Computed values

We ran PBEsol ΔSCF on r2SCAN+rVV10 geometries on a Mo atom (bonded to 4 N) of intact adsorbed Mo(NtBu)2(NMe2)2 on am-SiO2 with a surface F concentration of 4.1 at./nm² (0.69 nm⁻² coverage) (remark: not checked against measurements; one small patch, and a learned potential made the glass; the surface is metastable, as it has a lower form; less sure for a transition metal in a compound) and found that its core-level Mo 3d5/2 binding-energy shift (relative to Mo bonded to 4 N in gaseous Mo(NtBu)2(NMe2)2) is 1.03 eV.